Computed values

tetragonal Ti2Te in I4/mmm, #139 by DFT (PBEsol) -> ρ_0λ within the basal plane 12.47 10⁻¹⁶ Ω m², product of resistivity and electron mean free path along the c direction 9.943 10⁻¹⁶ Ω m²
ZrZnGa2 in P4/mmm by r2SCAN meta-GGA -> ρ_0λ within the basal plane 14.40 10⁻¹⁶ Ω m², product of resistivity and electron mean free path along the c direction 14.04 10⁻¹⁶ Ω m²
rhombohedral CaRhZn2 in R3m, #160, constrained to the CaAgZn2 lattice by r2SCAN meta-GGA -> ρ_0λ within the basal plane 11.16 10⁻¹⁶ Ω m², product of resistivity and electron mean free path along the c direction 27.11 10⁻¹⁶ Ω m²
face-centered cubic Ag, +1.5% biaxial strain parallel to (111) by optB88-vdW -> ρ_0λ within the basal plane 8.826 10⁻¹⁶ Ω m², product of resistivity and electron mean free path along the c direction 8.594 10⁻¹⁶ Ω m², E_strained − E_unstrained 3.969 meV per atom, average in-plane stress (tensile positive) 2.294 GPa
tetragonal TaPt3 in P4/mmm, #123 by r2SCAN meta-GGA -> ρ_0λ within the basal plane 5.205 10⁻¹⁶ Ω m², product of resistivity and electron mean free path along the c direction 14.78 10⁻¹⁶ Ω m²
TaAuCu in P-6m2 by r2SCAN+rVV10 -> ρ_0λ within the basal plane 28.92 10⁻¹⁶ Ω m², product of resistivity and electron mean free path along the c direction 7.447 10⁻¹⁶ Ω m²
tetragonal Si2Al in P4/mmm, #123 by r2SCAN meta-GGA -> ρ_0λ within the basal plane 5.863 10⁻¹⁶ Ω m², product of resistivity and electron mean free path along the c direction 5.932 10⁻¹⁶ Ω m²
InGaAsSb in P4mm, +1.5% biaxial strain in the (001) plane by r2SCAN meta-GGA -> ρ_0λ within the basal plane 12.19 10⁻¹⁶ Ω m², product of resistivity and electron mean free path along the c direction 66.16 10⁻¹⁶ Ω m², E_strained − E_unstrained 3.612 meV per atom, average in-plane stress (tensile positive) 1.472 GPa
hexagonal Ni3GaSi2 in P6/mmm, #191 by DFT (PBEsol) -> ρ_0λ within the basal plane 21.28 10⁻¹⁶ Ω m², product of resistivity and electron mean free path along the c direction 7.965 10⁻¹⁶ Ω m², Poisson's ratio ν_H in the Hill approximation 0.285, v_L (polycrystal) 6.699 km/s, polycrystalline shear wave velocity 3.671 km/s, Θ_D (elastic) 520.1 K
hexagonal CaRh3InGe in P-6m2, #187 by DFT (PBEsol) -> ρ_0λ within the basal plane 32.07 10⁻¹⁶ Ω m², product of resistivity and electron mean free path along the c direction 5.382 10⁻¹⁶ Ω m², Poisson's ratio ν_H in the Hill approximation 0.336, v_L (polycrystal) 4.873 km/s, polycrystalline shear wave velocity 2.425 km/s, Θ_D (elastic) 308.0 K
rhombohedral Y2AsTe in R3m, #160, constrained to the Sc2AsTe lattice by DFT (PBEsol) -> ρ_0λ within the basal plane 15.24 10⁻¹⁶ Ω m², product of resistivity and electron mean free path along the c direction 65.61 10⁻¹⁶ Ω m²
trigonal BaNaMg2In2 in P-3m1, #164 by DFT (PBEsol) -> ρ_0λ within the basal plane 16.04 10⁻¹⁶ Ω m², product of resistivity and electron mean free path along the c direction 28.33 10⁻¹⁶ Ω m², Poisson's ratio ν_H in the Hill approximation 0.271, v_L (polycrystal) 3.431 km/s, polycrystalline shear wave velocity 1.924 km/s, Θ_D (elastic) 206.2 K
tetragonal Ni2CuSn in I-4m2, #119 by r2SCAN+rVV10 -> ρ_0λ within the basal plane 7.647 10⁻¹⁶ Ω m², product of resistivity and electron mean free path along the c direction 6.914 10⁻¹⁶ Ω m²
tetragonal HfGaAs in P4/nmm, #129 by DFT (PBEsol) -> ρ_0λ within the basal plane 9.586 10⁻¹⁶ Ω m², product of resistivity and electron mean free path along the c direction 10.49 10⁻¹⁶ Ω m², Poisson's ratio ν_H in the Hill approximation 0.319, v_L (polycrystal) 4.247 km/s, polycrystalline shear wave velocity 2.191 km/s, Θ_D (elastic) 277.5 K
rock-salt HfN in Fm-3m, #225, -1% biaxial strain parallel to (111) by r2SCAN meta-GGA -> ρ_0λ within the basal plane 6.735 10⁻¹⁶ Ω m², product of resistivity and electron mean free path along the c direction 6.538 10⁻¹⁶ Ω m², E_strained − E_unstrained 3.594 meV per atom, average in-plane stress (tensile positive) -5.014 GPa
tetragonal RhPtAl2 in I4/mmm, #139 by r2SCAN meta-GGA -> ρ_0λ within the basal plane 17.99 10⁻¹⁶ Ω m², product of resistivity and electron mean free path along the c direction 6.433 10⁻¹⁶ Ω m²
tetragonal Au2CuAl in P4/mmm, #123 by r2SCAN meta-GGA -> ρ_0λ within the basal plane 8.694 10⁻¹⁶ Ω m², product of resistivity and electron mean free path along the c direction 9.243 10⁻¹⁶ Ω m²
δ′-NbN, ε_[0001] = +0.8%, uniaxial by r2SCAN meta-GGA -> ρ_0λ within the basal plane 30.44 10⁻¹⁶ Ω m², product of resistivity and electron mean free path along the c direction 21.50 10⁻¹⁶ Ω m², E_strained − E_unstrained 1.254 meV per atom, applied uniaxial stress (σ > 0 for tension) 4.861 GPa
tetragonal TaNi2Cu in I-4m2, #119 by DFT (PBEsol) -> ρ_0λ within the basal plane 7.353 10⁻¹⁶ Ω m², product of resistivity and electron mean free path along the c direction 31.23 10⁻¹⁶ Ω m², Poisson's ratio ν_H in the Hill approximation 0.375
rhombohedral LuAgZn2 in R-3m, #166, constrained to the LaAgZn2 lattice by DFT (PBEsol) -> ρ_0λ within the basal plane 8.759 10⁻¹⁶ Ω m², product of resistivity and electron mean free path along the c direction 13.42 10⁻¹⁶ Ω m²
tetragonal Co2GaAl in P4/mmm, #123 by BEEF-vdW -> ρ_0λ within the basal plane 15.11 10⁻¹⁶ Ω m², product of resistivity and electron mean free path along the c direction 18.26 10⁻¹⁶ Ω m²
tetragonal MgScHf in P4/nmm, #129 by DFT (PBEsol) -> ρ_0λ within the basal plane 13.14 10⁻¹⁶ Ω m², product of resistivity and electron mean free path along the c direction 50.81 10⁻¹⁶ Ω m², Poisson's ratio ν_H in the Hill approximation 0.243, v_L (polycrystal) 4.300 km/s, polycrystalline shear wave velocity 2.505 km/s, Θ_D (elastic) 294.3 K
trigonal PdInSb in P3m1, #156 by DFT (PBEsol) -> ρ_0λ within the basal plane 8.136 10⁻¹⁶ Ω m², product of resistivity and electron mean free path along the c direction 15.12 10⁻¹⁶ Ω m²
rhombohedral Nb2GaC in R3m, #160 by r2SCAN meta-GGA -> ρ_0λ within the basal plane 9.825 10⁻¹⁶ Ω m², product of resistivity and electron mean free path along the c direction 37.26 10⁻¹⁶ Ω m²
fluorite-type NiSi2, +1.2% biaxial strain parallel to (111) by r2SCAN+rVV10 -> ρ_0λ within the basal plane 13.45 10⁻¹⁶ Ω m², product of resistivity and electron mean free path along the c direction 14.58 10⁻¹⁶ Ω m², E_strained − E_unstrained 3.894 meV per atom, average in-plane stress (tensile positive) 3.783 GPa
tetragonal LaCdZnAl2 in I-4m2, #119 by DFT (PBEsol) -> ρ_0λ within the basal plane 19.38 10⁻¹⁶ Ω m², product of resistivity and electron mean free path along the c direction 18.18 10⁻¹⁶ Ω m², Poisson's ratio ν_H in the Hill approximation 0.241, v_L (polycrystal) 4.798 km/s, polycrystalline shear wave velocity 2.802 km/s, Θ_D (elastic) 335.4 K
tetragonal TaPd2Ga in P4/mmm, #123 by DFT (PBEsol) -> ρ_0λ within the basal plane 7.784 10⁻¹⁶ Ω m², Poisson's ratio ν_H in the Hill approximation 0.351, v_L (polycrystal) 4.725 km/s, polycrystalline shear wave velocity 2.263 km/s, Θ_D (elastic) 307.4 K
Ni3Sn in I4/mmm by r2SCAN meta-GGA -> ρ_0λ within the basal plane 12.77 10⁻¹⁶ Ω m², product of resistivity and electron mean free path along the c direction 6.084 10⁻¹⁶ Ω m², energy per atom referenced to the Pm-3m structure 21.59 meV per atom
tetragonal TaCuAl in I4mm, #107 by DFT (PBEsol) -> ρ_0λ within the basal plane 9.728 10⁻¹⁶ Ω m², product of resistivity and electron mean free path along the c direction 30.47 10⁻¹⁶ Ω m²
tetragonal NbGa3 in I4/mmm, #139 by BEEF-vdW -> ρ_0λ within the basal plane 51.54 10⁻¹⁶ Ω m², product of resistivity and electron mean free path along the c direction 37.93 10⁻¹⁶ Ω m²
hexagonal LaZnSi in P-6m2, #187 by DFT (PBEsol) -> ρ_0λ within the basal plane 14.65 10⁻¹⁶ Ω m², product of resistivity and electron mean free path along the c direction 17.99 10⁻¹⁶ Ω m²
MoSi2-type Ti2Pd in I4/mmm, #139 by GAM -> ρ_0λ within the basal plane 10.79 10⁻¹⁶ Ω m², product of resistivity and electron mean free path along the c direction 13.43 10⁻¹⁶ Ω m²